Computed values

Formula, Space group, Case, Method, Remark, Result
hexagonal gallium nitride, -, "Mn–Cd defect pair (Mn_{Ga}–Cd_{Ga}), charge +1, spin 1, about Cs symmetry, nucleus: Ga with 4 N at 1.88 to 2.05 Å, 3.26 Å from the atom with the most spin, mean of 2 alike", HSE, the isotropic part lacks core polarization, smallest-magnitude principal value of the ⁶⁹Ga hyperfine tensor 23.2 MHz; gallium-69 hyperfine parameter along the principal axis of second-strongest coupling 23.4 MHz; largest-magnitude principal value of the ⁶⁹Ga hyperfine tensor 28.0 MHz
a-InGaZnO (In:Ga:Zn = 4:1:1), -, "O atom (bonded to 2 In and 1 Zn; 3.34 Å from the defect) at an O vacancy (charge +2; the missing O was bonded to 2 In and 1 Zn; nearest metals In at 2.3 Å, Zn at 2.4 Å, In at 2.6 Å, Zn at 2.9 Å and In at 3.1 Å)", LAK on r²SCAN geometries, such values missed their lab check; a learned potential made the glass, C_Q(¹⁷O) 5.47 MHz
reaction Ir(EtCp)(chd)* → Ir(cyclo[CH2CHCHCHCHCH])(EtCp)* + H* on Ir(111) precovered with 5.6 CO per nm², -, "1.61 nm² cell, chd: 1,3-cyclohexadiene", harmonic transition-state theory on rev-vdW-DF2, "this method missed its lab check on clean surfaces' barriers; may be too fast, as any rise to the separated fragments isn't counted", "200 °C forward rate constant, log10(k/s⁻¹) 7.7; 300 °C forward rate constant, log10(k/s⁻¹) 8.6; 400 °C forward rate constant, log10(k/s⁻¹) 9.2"
α-cristobalite SiO2(101) surface with 4.9 single silanol groups/nm², -, "reaction Ta-O-H* + LaCp3 → Ta-O-La(C5H5)2* + CpH (next cycle's ligand exchange; following O-H* + TaCl5 → O-TaCl4* + HCl and then O-TaCl4* + H2O → O-TaCl3(OH)* + HCl and then O-TaCl3(OH)* + H2O → O-TaCl2(OH)2* + HCl and then O-TaCl2(OH)2* + H2O → O-TaCl(OH)3* + HCl and then O-TaCl(OH)3* + H2O → O-Ta(OH)4* + HCl; the grafted Ta is bonded to one O and one OH of the surface), in-plane supercell area of 1.63 nm²", rev-vdW-DF2//r²SCAN+rVV10, r2SCAN+rVV10 missed its lab check on barriers, E_a (from the adsorbed state) 0.26 eV; E_TS relative to the separated reactants -1.18 eV; backward activation energy from the adsorbed product complex 0.37 eV; overall energy barrier including desorption (largest rise from any state to a subsequent one) 0.70 eV
a-InGaZnO (In:Ga:Zn = 1:3:6), -, "O vacancy holding one H (charge 0; as H on metal; the missing O was bonded to 1 Ga and 3 Zn; nearest metals Zn at 1.8 Å, Zn at 2.0 Å, Ga at 2.2 Å, Zn at 2.5 Å and Zn at 3.2 Å)", LAK on r²SCAN geometries, not checked against measurements; a learned potential made the glass; this form is never the stable one in HSE06, "standard deviation of the complete electron paramagnetic resonance line shape from hyperfine coupling to indium, gallium and hydrogen nuclei 93.5 mT; standard deviation σ of the entire In, Ga and H hyperfine pattern in ESR after removing the nucleus with the largest contribution 8.4 mT; spin delocalization (participation ratio, fraction of the ~150-atom cell) 0.041"
the gas-phase dissociative electron attachment e⁻ + Co(CF3)(CO)4 → Co(CO)4 + CF3⁻, -, -, ωB97M-V//ωB97X-D3(BJ), not checked against measurements; the double hybrid and the other functionals disagree, 0 K thermochemical threshold energy 0.36 eV
an extra Cl atom in amorphous Ti37Al27C36, -, "mean over cells, no tunneling", PBEsol + harmonic transition-state theory on rescaled r²SCAN geometries and vibrations, "not checked against measurements; a site's energy may be too low, if the glass itself settled; a most stable site has a host atom moved to another place, and a lower one may have been missed; mostly host atoms move at a saddle, so the prefactor is poor; the glass itself settled at a site, which makes this unsure; for H in metallic glasses such barriers are mostly above the measured ones; a learned potential made the glass; may be off by several orders of magnitude", log₁₀ D (D in m²/s) at 25 °C -49.6; log₁₀ D (D in m²/s) at 100 °C -41.0; log₁₀ D (D in m²/s) at 400 °C -25.8
activated complex in the gas-phase protolytic reaction between ReF6 and CH3OH that yields Re(CH3O)F5 and HF, -, on the doublet potential energy surface, ωB97X-D3(BJ), -, incipient H–F bond distance 1.07 Å; MBO of the forming H–F bond 0.61
β-silicon nitride, "P63/m, hexagonal", "Ti–P defect pair (Ti_{Si}–P_{Si}), charge -2, spin 1/2, about C1 symmetry, nucleus: Si with 4 N at 1.68 to 1.75 Å, 3.1 Å from the atom with the most spin, the higher in isotropic coupling's size of 2 such", PBEsol on HSE06 geometries, -, local spin population from Voronoi analysis 0.009 electrons
"fluorinated wz-ZnO(10-10), 11.9 F nm⁻²", -, "ligand transfer F* + TaCl5 → Cl* + TaFCl4, which hands Cl to a top Zn atom (originally bonded to 4 F and 1 O), surface area of 1.34 nm² per cell", transition-state theory on HSE06-D3(BJ)//r²SCAN+rVV10, "r2SCAN+rVV10 missed its lab check on barriers; a higher saddle may lie on the way; a lower path may exist; the products lie above the transition state; the surface is metastable, as it has a lower form", "log10 of the surface reaction rate constant in s⁻¹ at 150 °C, from the adsorbed state 10.1; log10 of the surface reaction rate constant in s⁻¹ at 250 °C, from the adsorbed state 10.6; log10 of the surface reaction rate constant in s⁻¹ at 350 °C, from the adsorbed state 10.9"
"Si(110), with one H on each top Si atom", -, "etch step (*Si)(*SiH)2Si(OH) + HF(g) → (*SiH)2SiF(OH) + *SiH (HF breaking the Si-Si back bond), 1.25 nm² cell", transition-state theory on rev-vdW-DF2//r²SCAN+rVV10, r2SCAN+rVV10 missed its lab check on barriers, "log10 of the elementary-step rate per free surface site in s⁻¹ from the gas at p = 1 Torr and T = 25 °C -21.1; log10 of the elementary-step rate per free surface site in s⁻¹ from the gas at p = 1 Torr and T = 250 °C -10.6; log10 of the elementary-step rate per free surface site in s⁻¹ from the gas at p = 1 Torr and T = 600 °C -4.9; log10 k (k in s⁻¹, reaction from the adsorbed state, 25 °C) -18.2; log10 k (k in s⁻¹, reaction from the adsorbed state, 250 °C) -5.0; log10 k (k in s⁻¹, reaction from the adsorbed state, 600 °C) 2.0"
a-Ga-Zn-O (cation ratio Ga:Zn = 5:1), -, "Ga atom (bonded to 4 O; to 5 O without the defect; 2.08 Å from the defect) at an O vacancy (charge +2; the missing O was bonded to 2 Ga and 1 Zn; nearest metals Ga at 2.0 Å, Ga at 2.1 Å, Zn at 2.5 Å, Ga at 3.6 Å and Zn at 3.7 Å)", r²SCAN, "such values missed their lab check; a learned potential made the glass; the sign means little, as η is near 1", C_Q (e²qQ/h) of ⁷¹Ga -14.3 MHz; η_Q 0.99
one O atom on free-standing monolayer h-BN with a four-atom hole (one N and its three neighbours) whose 6 rim atoms are replaced by O, -, -, r²SCAN+rVV10, barely checked against measurements, "E_ads at the preferred site (vs. isolated atom, > 0 if bound) 1.92 eV; adsorption energy referenced to ½ O2, at the deepest site 0.88 eV; energy relative to an adatom on the pristine sheet, at its deepest site -0.38 eV"
"hydroxylated m-HfO2(-111) with 2.3 terminal OH, 2.3 bridging OH and 2.3 H2O per nm²", -, "O atom (bonded to Ru; accepting an H bond from O) of intact adsorbed RuO4, coverage = 0.76/nm2", r²SCAN+rVV10, a bond of the surface opens, internuclear distance of the oxygen-ruthenium bond 1.74 Å; r(H···A) as hydrogen-bond acceptor from O–H 1.84 Å; vertical offset Δz from the highest non-H atom of the pre-adsorption surface 0.4 Å
a-In-Zn-O (cation ratio In:Zn = 1:3), -, "O atom (neighbours Zn at 1.98 Å (which has 4 O), Zn at 1.98 Å (4 O), In at 2.07 Å (5 O), Zn at 2.14 Å (5 O)), quenched structure 4, no defects, broadening of 1 eV, energy axis shifted so the ZnO peak matches experiment", LAK with a full core hole on r²SCAN geometries, not checked against measurements; a learned potential made the glass, "O K-edge XANES peak height (absolute cross section, peak 1 of 2) 0.97 Mb; O K-edge XAS peak cross-section (peak 2 of 2) 0.81 Mb"
"h-BN-like ZnO with 25% Ca substitution on the cation sublattice, layers constrained to be planar", -, "wz (0001) in-plane lattice, ε_∥ = -3%, 1 SQS, Zn36Ca12O48", HSE06 on r²SCAN+rVV10 geometries, not checked against measurements, film energy relative to the wurtzite-type film 286.7 meV per formula unit
Al(CH2CHCH2)(C2H5)2* → Al(C2H5)2* + CH2CHCH2* on Al-terminated NiAl(100), -, -, harmonic transition-state theory on RPBE//rev-vdW-DF2, -, "200 °C forward rate constant, log10(k/s⁻¹) 12.6; 300 °C forward rate constant, log10(k/s⁻¹) 12.7; 400 °C forward rate constant, log10(k/s⁻¹) 12.7; log10 of the reverse rate constant in s⁻¹ at 300 °C, per site at unit coverages 3.7; log10 of the reaction probability per gas-surface collision at 300 °C 0.0"
Ag substituting for Cu at the Σ5 (310)[001] symmetric tilt grain boundary in fcc Cu, -, "one Ag atom per 0.20 nm² of boundary, pulled along its normal at 0 K with the lateral lattice held, 40-site bicrystal 3.6 Å across at its narrowest with boundaries 12 Å apart, strain counted from the clean bicrystal's length, tension positive", r²SCAN, -, normal stress under 16.5% tensile strain 16.4 GPa; normal stress under 17.25% tensile strain 16.4 GPa
tetragonal rutile tin dioxide, -, "Al–Al defect pair (Al_{Sn}–Al_{Sn}), most favourable atomic arrangement for each defect charge", HSEsol, not checked against measurements, Ω_rel at q = 0 -13.0 Å^3
"antipolar orthorhombic (Pbca) Hf0.25Zr0.75O2 doped with 6.25 cat.% Ca, charge-compensated by oxygen vacancies on 3.12% of the O sites", -, "fully relaxed, single Zr23Hf7Ca2O62 SQS", r²SCAN+rVV10, not checked against measurements, theoretical bandgap energy (counting any defect levels) 4.03 eV
gas-phase TeH⁺ production via e⁻ + TeH(NiPr2) → TeH⁺ + NiPr2 + 2e⁻, -, -, B2GP-PLYP-D3(BJ)//ωB97X-D3(BJ), not checked against measurements, 0 K thermochemical threshold energy 10.62 eV
Pd2Si, P-62m, "dissolved Au, rich limits set by the pure elements or spontaneous vacancies, ignoring other compounds", PBEsol on r²SCAN geometries, the same calculation in r2SCAN missed its lab check, "equilibrium activation energy for diffusion by the Pd vacancy mechanism, relative to its most stable site (Pd-rich limit) 3.70 eV; Q (V_Pd mechanism, equilibrium, Si-rich, from the most stable site) 1.65 eV"
beryllium telluride (BeTe), "F-43m, cubic", "stretched along [111], otherwise unconstrained", HSE06 on r²SCAN geometries, on a coarse k-mesh that may miss the band edges, E_g at σ_max(r2SCAN) 2.61 eV
gaseous Mg(tBu)2⁺, -, "doublet, cation of: bis(tert-butyl)magnesium", ωB97X-D3(BJ), -, min. Mg-C distance (centre to ligand) 2.116 Å; longest Mg–C distance from the central atom to a ligand 2.265 Å; ∠C–Mg–C 178 degrees
reaction Ru(C2H5)Cp(CO)2* → Ru(CH3CH)Cp(CO)2* + H* on Ru(0001) precovered with 10.1 O per nm², -, in-plane cell area 1.59 nm², harmonic transition-state theory on optB88-vdW//rev-vdW-DF2, "the same calculation in rev-vdW-DF2 missed its lab check on clean surfaces' barriers; the barrier may be too high, as the path starts above the reactants' lowest state; may be too fast, as any rise to the separated fragments isn't counted", "200 °C forward rate constant, log10(k/s⁻¹) -0.9; 300 °C forward rate constant, log10(k/s⁻¹) 1.4"
adsorbate-free hexagonal-phase La2O3(0001), -, "ordered monolayer of the thiol C10H5F17S (R-SH → RS* + H*, R = 1H,1H,2H,2H-perfluorodecyl, H* on a surface anion), Γ = 3.74 molecules nm⁻², 2/cell", BEEF-vdW on rev-vdW-DF2 geometries, not checked against measurements; includes a rearrangement of the surface, reaction energy per molecule relative to the uncoated surface and gas-phase molecules (negative = favorable) -1.81 eV
bare rutile-phase TiO2 (110) substrate, -, "F atom (bonded to 3 Ti of the surface) of reacted MoF6 (split into F4MoO (with O from the slab, on O and Ti) and 2 × F (on Ti)), coverage = 0.87/nm2", r²SCAN+rVV10, other products may be lower, d_min(F_ads–Ti_surf) 2.06 Å; maximum bond length r_max(F–Ti_surf) 2.13 Å; vertical offset Δz from the highest non-H atom of the pre-adsorption surface -1.3 Å
amorphous Ru37Ta37N26 with one added Ga atom, -, "initially placed in the largest voids and relaxed, averaged over sites", r²SCAN, not checked against measurements; a learned potential made the glass, solution energy relative to bulk Ga 0.78 eV
the reaction Pt(CO)* → Pt* + CO* on Pt(111), -, -, harmonic transition-state theory on r²SCAN+rVV10//rev-vdW-DF2, the same calculation in rev-vdW-DF2 missed its lab check on barriers, "200 °C forward rate constant, log10(k/s⁻¹) 7.4; 300 °C forward rate constant, log10(k/s⁻¹) 8.3; 400 °C forward rate constant, log10(k/s⁻¹) 9.0; log10 of the reverse rate constant in s⁻¹ at 300 °C, per site at unit coverages 10.3"
gaseous SiF2, -, name: silicon difluoride, binary-encounter-Bethe (BEB) theory on G0W0 levels//ωB97X-D3(BJ), this method missed its lab check, maximum total electron ionization cross section σ_max 5.04 Å²
2×1-reconstructed Ge(100) slab with both atoms of every dimer singly H-terminated, -, "Zr atom (in C6H18N3Zr; bonded to 3 N, and to Ge of the surface) of the adsorbed product of the step Ge-H* + Zr(NMe2)4 → Ge-Zr(NMe2)3* + HNMe2, coverage = 0.78/nm2", r²SCAN ΔSCF on r²SCAN+rVV10 geometries, not checked against measurements; the product may have lower forms; less sure for a transition metal in a compound, Zr 3d5/2 CLS relative to Zr bonded to 4 N in gaseous TDMAZ -0.12 eV; initial-state part of the Zr 3d5/2 shift (relative to Zr bonded to 4 N in gaseous Zr(NMe2)4) 1.40 eV; final-state (screening) part of the Zr 3d5/2 shift (relative to Zr bonded to 4 N in gaseous Zr(NMe2)4) -1.52 eV
rhombohedral lanthanum aluminate, -, "Fe on the Al site, spin state with total moment 5 μB for defect charge 0 and 4 μB for defect charge -1", HSE06 + one-dimensional multiphonon theory, "from an extrapolated curve; other routes probably dominate; depends on where the coupling is taken; such values missed their lab check badly, and real capture can be far faster", "electron capture cross-section σ_n at room temperature via direct multiphonon emission, defect charge q = 0 before capture 6.3e-19 cm²; electron capture cross-section σ_n at 150 K via direct multiphonon emission, defect charge q = 0 before capture 4.1e-19 cm²; electron capture cross-section σ_n at 450 K via direct multiphonon emission, defect charge q = 0 before capture 1.1e-18 cm²; nonradiative electron capture coefficient at room temperature, direct multiphonon emission, for a center initially in charge state 0 9.7e-12 cm³/s; apparent activation energy for thermally activated electron capture, from σ_n(T) near 300 K, capture at charge 0 0.03 eV"